LAK on r2SCAN geometries gives an O atom (bonded to 2 In and 1 Zn at 1.99 to 2.05 Å) in amorphous InGaZnO4 generated with a cooling rate of 3 K/ps (no defects, quench #2) (remark: such values missed their lab check; a learned potential made the glass) a ¹⁷O C_Q of 3.80 MHz.